crystal, space group, system, theory, remark, result
Re2Al, I4/mmm, "interstitial Re, in an open site, not as a dumbbell, lowest such form found", RPBE + dilute-defect thermodynamics, not checked against measurements, "apparent defect formation energy at 300 °C, stoichiometric composition 7.65 eV; apparent defect formation energy at 300 °C, 0.2 at.% excess Al 8.09 eV; apparent defect formation energy at 300 °C, 0.2 at.% excess Re 7.21 eV"
periclase (magnesium oxide), -, "V(O)-V(Mg) complex, charge -2, atom: Mg with 5 O at 2.13 Å, 2.1 Å from the defect", DFT (r2SCAN), leaves out electrons in basins with no nucleus, ground-state partial charge on magnesium from Bader analysis 1.61 e; Bader charge difference Δq of Mg (defective minus pristine crystal) -0.06 e
W(100) with one W atom 1.5 Å below the surface replaced by O, -, O does not stay on-site when relaxed, rev-vdW-DF2, "metastable, as a structure with a displaced host atom lies over 1 eV lower", Δz of O from the topmost clean-surface atoms (positive outward) 0.72 Å; off-centre displacement of the oxygen atom 2.19 Å; distance between O and the closest W atom 2.14 Å; AIM atomic charge q_O -1.16 e; maximum host-atom displacement Δr_max 0.61 Å
amorphous In-Zn oxide (In:Zn = 1:5), -, "H atom (of a hydroxyl; nearest O at 0.968 and 2.65 Å; its O has Zn at 1.98 Å (which has 4 O), Zn at 2.00 Å (4 O), Zn at 2.13 Å (4 O)) at interstitial H (charge +1; as a hydroxyl; nearest metals Zn at 2.5 Å, Zn at 2.5 Å, Zn at 2.6 Å, Zn at 2.7 Å and Zn at 2.8 Å)", LAK on r2SCAN geometries, "such values missed their lab check, which had only other elements; a learned potential made the glass; includes a lasting rearrangement of the glass", ²H C_Q 0.300 MHz; quadrupolar asymmetry 0.01
"the a fault with a vector of about [0.58 -0.66 0.5], which began as the Rh-rich antiphase boundary on (2 1 0) with displacement vector 1/2[1 -1 1] in CsCl-type RhAl", -, -, r2SCAN + Landauer transport, this method missed its lab check on pure metals' clean boundaries; it slid to another displacement vector as it relaxed, areal resistance 1.37 fΩ m²; average reflection probability R 37.5 %; Landauer conductance per unit area 0.2733 ×10¹⁵ S/m²
amorphous SiO2 with 4.1 OH per nm², -, "reaction O-[C4H12NSi]* + AlMe2(OiPr) → O-AlMe(OiPr)* + [C4H12NSi]Me (AlMe2(OiPr) = isopropoxodimethylaluminium) at a full inhibitor layer of bis(dimethylamino)dimethylsilane (bound by SiMe2(NMe2)2 + H* → SiC4H12N* + C2H7N; 2.1 per nm²), 1.45 nm² cell", r2SCAN+rVV10, not checked against measurements; one patch of a glass that a learned potential made; the slab has a lower form, "E_TS − E(separated reactants) 0.59 eV; activation barrier relative to the adsorbed state 2.03 eV; ΔE, separated reactants → adsorbed products -1.56 eV; ΔE_r for non-interacting reactants going to non-interacting products -0.29 eV"
"amorphous mixed oxide of indium, gallium and zinc in the atomic proportions 1:2:1", -, "O atom (bonded to 1 In, 1 Ga and 2 Zn; 3.42 Å from the defect) at interstitial H (charge -1; as H on metal; nearest metals Zn at 1.5 Å, Ga at 2.1 Å, In at 3.3 Å, Zn at 3.4 Å and Ga at 3.5 Å)", DFT (r2SCAN), "not checked against measurements; a learned potential made the glass; usually not the lowest form at this charge; includes a lasting rearrangement of the glass; without the cell's charged background, about 0.2 eV higher per unit of positive charge; with the core hole its sign may differ", initial-state O 1s binding energy relative to the average for oxygen in the defect-free film 0.34 eV; change in the atom's initial-state O 1s binding energy on introducing the defect -0.17 eV
"hydroxylated α-Al2O3(0001), with 15.3 bridging OH per nm²", -, "surface O atom (bonded to 2 H and 2 Al; donating an H bond to Br, donating 2 H bonds to O; level with the adsorbate-free surface's top heavy atom) beside reacted HBr (split into Br (with no bond to the surface) and H (on O)), coverage 0.73 per nm²", r2SCAN ΔSCF on r2SCAN+rVV10 geometries, "its lab check passed, but had no case like this; other products may be lower", "O 1s binding energy (referenced to the vacuum level of the adsorbate-free surface, calibrated to one measured line) 537.46 eV; binding energy offset of the oxygen 1s photoemission peak from the substrate's own peak 3.22 eV; initial-state component of the O 1s binding energy shift with respect to the substrate line 2.58 eV; core-hole screening contribution to the O 1s BE shift relative to the substrate signal 0.64 eV"
the gas-phase dissociation SiMe(SiH3)⁻ → Si(SiH3)⁻ + CH3, -, -, ωB97M-V//ωB97X-D3(BJ), not checked against measurements, dissociation energy at 0 K 2.67 eV
single H atom inserted into amorphous WSi2, -, "in one cell, at the highest saddle of the easiest endless path, with nearby atoms W 1.82, W 1.85, Si 2.01, Si 2.05 Å away", DFT (r2SCAN), a learned potential made the glass, Bader charge Q_B of hydrogen -0.42 e; estimated hydrogen partial volume v_H 3.3 Å3; largest displacement magnitude among host atoms (on Si) 0.21 Å
adsorbed iridium cluster of 6 atoms on single-layer WSe2, -, no reaction with the surface, r2SCAN+rVV10, this method missed its lab check; the program warned about an electronic state, energy of the heaped or upright form less the flat-lying form -1.54 eV
"polar orthorhombic (Pca21) Hf0.5Zr0.5O2 with La on 3.12% of the cation sites, Sc on 3.12% of the cation sites and compensating vacancies on 1.56% of the O sites", -, "stress-free, one quasi-random Hf15Zr15LaScO63 cell, single domain, axis 1 the long one and 3 along the polarization as counted from fluorite", DFT (r2SCAN), not checked against measurements, "piezoelectric strain constant d33 -1.8 pm/V; piezoelectric strain constant d31 -3.2 pm/V; piezoelectric strain constant d32 -2.9 pm/V; piezoelectric strain constant d15 -3.6 pm/V; piezoelectric strain constant d24 6.9 pm/V; effective d33,f of a film clamped by its substrate, along c -3.62 pm/V"
GaN (space group P6_3mc) doped with 9.2×10²⁰ cm⁻³ of Cd replacing 2.08% of the Ga atoms, -, "non-SOC calculation, ordered array of neutral impurities, host at its undoped r2SCAN lattice constants", LAK on r2SCAN geometries, not checked against measurements, number of valence-band holes per acceptor 1
Cl atom elimination from ZrCl2Br upon gas-phase electron capture to leave the ZrClBr⁻ anion, -, -, CCSD(T)//ωB97X-D3(BJ), not checked against measurements; a ground state's spin is unsure, reaction threshold energy from thermochemistry at 0 K 3.64 eV
(110) CuCl, -, "ligand transfer Cl* + H(Me2amd) → Me2amd* + HCl (Me2amd = N,N'-dimethylacetamidinate), which hands Me2amd to a top Cu atom (originally bonded to 3 Cl), simulation cell with a 1.60 nm² cross-section parallel to the surface", r2SCAN+rVV10, "not checked against measurements; the whole slab distorted, so it may not be the real surface", "adsorption energy before reaction (negative if bound) -1.44 eV; reaction energy before product desorption, relative to the separated reactants -0.05 eV; energy of reaction from isolated reactants to desorbed products, with the surface in its most stable structure found -0.11 eV"
lithium–sulfur neutral-atom pair in isolation, -, "lowest state identified, atoms colliding head-on, vs. initial relative kinetic energy", scalar-relativistic ωB97M-V, not checked against measurements, r_min at 1000 eV 0.2217 Å; r_min at 3000 eV 0.1157 Å